DFT results

* monoclinic SbAs$_{3}$Te$_{6}$ (Cm): r2SCAN+D4 D$_{calc}$ 6.01 g/cc, decomposition energy (negative if stable) 11 meV/atom
* triclinic Pd$_{4}$Cu$_{5}$Sb (P-1): r2SCAN meta-GGA root-mean-square band velocity at E$_{F}$ 6.64 10⁵ m/s, plasma energy along the a direction 5.76 eV, plasma frequency along the b axis 4.35 eV, plasma frequency ω$_{p}$ along c 4.37 eV
* (001) orthorhombic BaP$_{4}$Te$_{2}$ surface (Pnma): r2SCAN+rVV10 surface energy 0.48 J/m2
* triclinic FeV(PO$_{4}$)$_{2}$F$_{2}$ (P-1): r2SCAN+U G-modulus 41 GPa, tensile modulus 101 GPa
* CuMnGaSe3 (Cm): r2SCAN meta-GGA formation enthalpy -0.68 eV atom⁻¹
* MgPd2 (Pnma): r2SCAN meta-GGA D$_{calc}$ 8.60 g/cc, decomposition energy (negative if stable) -13 meV/atom, energy of cohesion 3.89 eV atom⁻¹, density of states at the Fermi level 0.20 per eV per atom
* orthorhombic Pt$_{3}$Si$_{2}$ (Cmcm): r2SCAN meta-GGA plasma frequency anisotropy ω$_{p}$,mid/ω$_{p}$,max along the principal axes 0.66, solar absorptance α$_{s}$ (flat surface) 43 %, daylight transmittance at a film thickness of 10 nm 31 %, −ε′/ε″ (633 nm) 0.10, 633 nm reflectivity 54 %, ΔR between polarizations at 633 nm 23 points
* Ca3MgTe4 (Cmmm): r2SCAN meta-GGA electronic contribution to the dielectric constant from r2SCAN 6.26
* monoclinic AgV$_{3}$O$_{8}$ (P2$_{1}$/m): r2SCAN meta-GGA electronic contribution to the dielectric constant from r2SCAN 6.29
* rhombohedral HfZr$_{3}$C$_{2}$ (R-3m), start: r²SCAN: G₀W₀@r2SCAN G0W0 quasiparticle lifetime of electrons 2 eV above the Fermi level 5.1 fs, electron inelastic mean free path λ at 2 eV in the G0W0 approximation 1.9 nm, hot-hole lifetime at 2 eV (G0W0) 3.5 fs, inelastic mean free path (IMFP) of 2 eV holes from G₀W₀ 0.9 nm, electron inelastic mean free path λ at 5 eV in the G0W0 approximation 0.45 nm
* KInTe2 (I4/mcm): G0W0 with spin-orbit coupling calculated E$_{g}$ 2.09 eV
* tetragonal Ga$_{2}$GeSe (I-42d): r2SCAN meta-GGA electronic contribution to the dielectric constant from r2SCAN 12.11
* orthorhombic Nd$_{2}$Cu$_{2}$Cd (Cmmm): r2SCAN, from the optical spectrum Drude plasma frequency 3.85 eV
* Ca8Ga8O19 (Cm): r2SCAN meta-GGA D$_{calc}$ 4.55 g/cc, decomposition energy (negative if stable) 48 meV/atom, energy of cohesion 5.23 eV atom⁻¹
* orthorhombic BaPdGe$_{2}$ (Cmcm): r2SCAN meta-GGA bulk modulus B$_{0}$ 67 GPa
* tetragonal Ga$_{4}$GeSb$_{2}$Se (I-4): r2SCAN meta-GGA calculated Kane energy E$_{P}$ of the lowest direct interband transition 9.11 eV